Calculations on Ba4Nb2O9 (P321) with HSE06 yield a computed Eg (direct) of 5.33 eV, a D_calc of 5.66 g/cm³ and a ΔE vs. competing phases of -43 meV/atom.
With HSE06, we obtain for BaP3 (C2/m) a computed Eg (direct) of 0.61 eV.